hybrid DFT (HSE06) predicts that Co2P5O16 [P2/c] has a largest site-resolved magnetic moment of 3.21 Bohr magnetons and a magnetisation μ0M of 0.32 T.

DFT (r2SCAN) predicts that RhZr32Te31 [Cm] (remark: the magnetic order is undecided) has a largest site-resolved magnetic moment of 0.26 Bohr magnetons, a magnetisation μ0M of 0.00 T, a magnitude of the spin polarisation of the Fermi-level density of states of 8 % and a min(E_non-FM) − EFM of -1 meV per magnetic atom.

r²SCAN+U predicts that Li2FeScO4 [I-4m2] has a largest site-resolved magnetic moment of 3.95 Bohr magnetons, a magnetisation μ0M of 0.00 T and a min(E_non-FM) − EFM of -178 meV per magnetic atom.

DFT (r2SCAN) predicts that FeGa8Si7O28 [P1] (remark: the magnetic order is undecided) has a largest site-resolved magnetic moment of 2.90 Bohr magnetons, a magnetisation μ0M of 0.10 T and a min(E_non-FM) − EFM of 0.0 meV per magnetic atom.

r²SCAN+U gives cobalt(II) tellurite [Pnma] a largest site-resolved magnetic moment of 2.61 Bohr magnetons, a magnetisation μ0M of 0.00 T and a min(E_non-FM) − EFM of -11 meV per magnetic atom.

DFT (r2SCAN) gives Y2FeCrO6 [P2_1/c] a largest site-resolved magnetic moment of 3.86 Bohr magnetons, a magnetisation μ0M of 0.21 T and a min(E_non-FM) − EFM of -77 meV per magnetic atom.

r²SCAN+rVV10 predicts that GdMgIn [P-62m] (remark: the magnetic order is undecided) has a largest site-resolved magnetic moment of 7.23 Bohr magnetons, a magnetisation μ0M of 0.00 T, a magnitude of the spin polarisation of the Fermi-level density of states of 0.00 % and a min(E_non-FM) − EFM of -32 meV per magnetic atom.

r²SCAN+U gives Bi7Cu16HfO32 [C2] (remark: the magnetic order is undecided) a largest site-resolved magnetic moment of 0.63 Bohr magnetons, a magnetisation μ0M of 0.09 T, a magnitude of the spin polarisation of the Fermi-level density of states of 92 % and a min(E_non-FM) − EFM of -5 meV per magnetic atom.

r²SCAN+U predicts that Ca6Co3RhO12 [R-3] has a largest site-resolved magnetic moment of 2.48 Bohr magnetons and a magnetisation μ0M of 0.18 T.

DFT (r2SCAN) predicts that Li3FeN2 [Ibam] has a largest site-resolved magnetic moment of 2.97 Bohr magnetons, a magnetisation μ0M of 0.00 T and a min(E_non-FM) − EFM of -741 meV per magnetic atom.

r²SCAN+U predicts that Ba8Ca8CrMo7F56 [P1] (remark: the magnetic order is undecided) has a largest site-resolved magnetic moment of 2.40 Bohr magnetons, a magnetisation μ0M of 0.23 T and a min(E_non-FM) − EFM of 0.0 meV per magnetic atom.

DFT (r2SCAN) predicts that ScFeSi [Pnma] has a largest site-resolved magnetic moment of 2.43 Bohr magnetons, a magnetisation μ0M of 0.00 T, a magnitude of the spin polarisation of the Fermi-level density of states of 0.00 % and a min(E_non-FM) − EFM of -38 meV per magnetic atom.

DFT (r2SCAN) gives La17TiSn6O36 [P1] (remark: the magnetic order is undecided) a largest site-resolved magnetic moment of 0.54 Bohr magnetons, a magnetisation μ0M of 0.01 T and a min(E_non-FM) − EFM of 0.0 meV per magnetic atom.

DFT (r2SCAN) predicts that LiCo2Ni5 [Fmm2] has a largest site-resolved magnetic moment of 2.01 Bohr magnetons, a magnetisation μ0M of 0.97 T, a magnitude of the spin polarisation of the Fermi-level density of states of 62 % and a min(E_non-FM) − EFM of 68 meV per magnetic atom.

DFT (r2SCAN) gives EuGaSn [P6_3/mmc] (remark: the magnetic order is undecided) a largest site-resolved magnetic moment of 6.92 Bohr magnetons, a magnetisation μ0M of 0.00 T, a magnitude of the spin polarisation of the Fermi-level density of states of 0.00 % and a min(E_non-FM) − EFM of -1 meV per magnetic atom.

DFT (r2SCAN) gives MnPd4 [Cmmm] a largest site-resolved magnetic moment of 4.17 Bohr magnetons, a magnetisation μ0M of 0.83 T, a magnitude of the spin polarisation of the Fermi-level density of states of 35 % and a min(E_non-FM) − EFM of 13 meV per magnetic atom.